DFT results

Crystal; Symmetry; Case; Functional; Remark; Result
NiCoBaAs2; I-4m2, No. 119; same cell size and shape as BaCoNiP2; PBEsol; without LO-TO splitting; highest phonon wavenumber at q = 0 (without LO–TO splitting) 300 cm-1
Co2CaAs2; P-3m1, No. 164; -; HSE06; -; softest optical mode frequency at q = 0 (negative if unstable) 102.5 cm-1